Calculated properties

formula & space group & functional & result \\
\hline
Rb2Cu3CrF12 & C2/m & r2SCAN+U & distance between the nearest chromium and fluorine atoms 1.82 Å; distance between the nearest copper and fluorine atoms 1.90 Å; distance between the nearest rubidium and fluorine atoms 2.92 Å \\
FrLuO$_{2}$ & P6$_{3}$/mmc & r2SCAN meta-GGA & distance between the nearest lutetium and oxygen atoms 2.30 Å; distance between the nearest francium and oxygen atoms 3.12 Å \\
RaCeS$_{3}$ & Pnma & r2SCAN+rVV10 & distance between the nearest cerium and sulfur atoms 2.69 Å; distance between the nearest radium and sulfur atoms 3.26 Å \\
Ba$_{2}$Au$_{7}$Zn$_{12}$ & P-6 & r2SCAN meta-GGA & distance between the nearest gold and zinc atoms 2.54 Å; Zn–Zn nearest-neighbor distance 2.68 Å; distance between the nearest barium and zinc atoms 3.33 Å \\
TiPd$_{4}$In$_{3}$ & P4/mmm & r2SCAN meta-GGA & distance between the nearest palladium and indium atoms 2.75 Å; distance between the nearest titanium and palladium atoms 2.75 Å \\
SrCu(CO3)2 & P-1 & r2SCAN+U & distance between the nearest carbon and oxygen atoms 1.26 Å; distance between the nearest copper and oxygen atoms 1.95 Å; distance between the nearest strontium and oxygen atoms 2.52 Å \\
YIn$_{2}$ & P6/mmm & r2SCAN meta-GGA & In–In nearest-neighbor distance 2.85 Å; distance between the nearest yttrium and indium atoms 3.36 Å \\
Ta$_{5}$WMo$_{4}$ & P4/mmm & r2SCAN meta-GGA & distance between the nearest tantalum and molybdenum atoms 2.78 Å; distance between the nearest tantalum and tungsten atoms 2.79 Å \\
MoRh$_{4}$Pt$_{2}$ & P1 & r2SCAN meta-GGA & distance between the nearest molybdenum and rhodium atoms 2.61 Å; Rh–Rh nearest-neighbor distance 2.62 Å; distance between the nearest rhodium and platinum atoms 2.65 Å \\
Sr(IO$_{3}$)$_{2}$ & P-1 & r2SCAN meta-GGA & distance between the nearest iodine and oxygen atoms 1.80 Å; distance between the nearest strontium and oxygen atoms 2.49 Å \\
Er3CuGeS7 & P63 & r2SCAN meta-GGA & distance between the nearest germanium and sulfur atoms 2.20 Å; distance between the nearest copper and sulfur atoms 2.21 Å; distance between the nearest erbium and sulfur atoms 2.70 Å \\
La$_{2}$MgPt$_{3}$P$_{4}$ & P-4m2 & r2SCAN meta-GGA & distance between the nearest platinum and phosphorus atoms 2.41 Å; distance between the nearest magnesium and phosphorus atoms 2.58 Å; distance between the nearest lanthanum and phosphorus atoms 3.19 Å \\
RbKGa$_{2}$H$_{8}$ & R-3 & r2SCAN meta-GGA & distance between the nearest gallium and hydrogen atoms 1.58 Å; distance between the nearest potassium and hydrogen atoms 2.79 Å; distance between the nearest rubidium and hydrogen atoms 2.99 Å \\
LaRhZnGe2 & I-4m2 & r2SCAN meta-GGA & distance between the nearest rhodium and germanium atoms 2.52 Å; distance between the nearest zinc and germanium atoms 2.52 Å; distance between the nearest lanthanum and germanium atoms 3.25 Å \\
RhPtCuZn & F-43m & r2SCAN meta-GGA & distance between the nearest platinum and copper atoms 2.59 Å; distance between the nearest platinum and zinc atoms 2.59 Å; distance between the nearest rhodium and copper atoms 2.59 Å \\
SrY$_{5}$Bi$_{6}$ & C2/m & r2SCAN+rVV10 & distance between the nearest yttrium and bismuth atoms 3.10 Å; distance between the nearest strontium and bismuth atoms 3.27 Å \\